First-principles data

PET-OMAD-S (machine-learned potential) gives Ag2ZrSSe2 (Cmc21) a lowest optical phonon frequency at Γ (imaginary shown as negative) of 33.05 1/cm.

LDA predicts that B2 Mn1 (P6/mmm, hexagonal) (remark: not the ground state) has a lowest optical phonon frequency at Γ (imaginary shown as negative) of 397.9 1/cm.